formula	symmetry	system	measured	method	remark	result
LaAuSn	F-43m	(110) surface, 12.2 Å film	-	PET-MAD-S 1.6 (machine-learned potential)	-	surface energy 1.1 J/m²
Ag2CdGeS4	I-42m	V_{S}[0] defect, 32-atom host supercell	undoped Ag2CdGeS4 (orthorhombic): band gap 2.32 eV	PBEsol	-	calculated widest gap near the Fermi level 0.657 eV; calculated gap between filled and empty levels 0.657 eV
(100) AlB2As3 surface	I-4m2	film 8.9 angstroms in thickness	-	LDA	-	work function 4.9 eV
ZnPb3S3Se	Amm2	-	-	HSE06	-	volume 25 Å³ per atom
Hf3UN4	Pm-3m	-	-	LDA (VWN)	doubtful: it includes the strain energy of another functional's geometry	energy of mixing from UN and HfN in the Fm-3m structure -12.93 meV/atom
Li8O2BrCl3	Amm2	-	-	MACE-MPA-0 (machine-learned potential)	-	volume 14 Å³ per atom
ZnCdSn2O6	R3	-	-	PBEsol+D3	-	mean electron mass 0.16 electron masses
hexagonal TaB2	-	Br_{B} defect, 1 in every 16 substituted	-	SG4	-	density of states within about 0.4 eV of the Fermi level 0.296 states/eV per atom
(010) Ba5ZnIn2 surface	Pbam	film 7.1 angstroms in thickness	-	HSE06	-	calculated band gap 0.0 eV
AlB6N4P3	R3m	-	-	PET-OMat-S (machine-learned potential)	-	elastic constant C44 110.7 GPa; Poisson's ratio (Hill average) 0.249
TiMoAl2	Imm2	(010) surface, 12.6 Å film	-	WC	doubtful: it includes the strain energy of another functional's geometry	surface energy 2.1 J/m²
Sc7WSi16	P-1	near configuration	-	BEEF-vdW	-	density of states within about 0.4 eV of the Fermi level 0.325 states/eV per atom
TaNb2Si2	P4/mbm	-	-	PET-OMat-S (machine-learned potential)	-	energy of formation -0.6 eV per atom
SrScAs	P4/nmm	-	-	PET-OMat-S (machine-learned potential)	-	elastic constant C44 15.48 GPa; Poisson's ratio (Hill average) 0.174; longitudinal speed of sound in a polycrystal 3.394 km/s; transverse speed of sound in a polycrystal 2.132 km/s; elastic Debye temperature 226.1 K
(100) TiSi surface	Cmmm	film 16.2 angstroms in thickness	-	HSEsol	doubtful	density of states within about 0.2 eV of the Fermi level 0.417 states/eV per atom
Ag2In5	I4/mmm	-	-	r2SCAN	doubtful: the k-mesh, or the interpolation on it, may be too coarse	lattice constant a 3.188 Å; lattice constant c 32.07 Å